Simulation summary

1. Ba2CaSb2 (space group P-3m1): r2SCAN effective mass of electrons 0.40 m₀